orthorhombic PdAuSn8 in C222, under biaxial strain of -2% in the (001) plane | DFT-PBE | cell volume per atom: 24.8 Å3/atom